Computed values

| crystal | system | method | Wiberg bond order between copper and the coordinating oxygen of the ligand | WBI_min(Cu–OH2) | Cu–H₂O Wiberg bond order (highest value) |
|---|---|---|---|---|---|
| [Cu(CO3)(H2O)2]⁻ dissolved in water | T-shaped, singlet, ligand bound by 1 O; ligand, in any protonation state: carbonate | ωB97M-V/SMD//B3LYP-D4 with no outer waters | 0.26 | 0.04 | 0.17 |
| neutral complex [Cu(NO3)2(H2O)4] in water | octahedral, doublet, ligand bound by 2 O; ligand, in any protonation state: nitrate | ωB97M-V/SMD//B3LYP-D4 with no outer waters | 0.18 | 0.07 | 0.19 |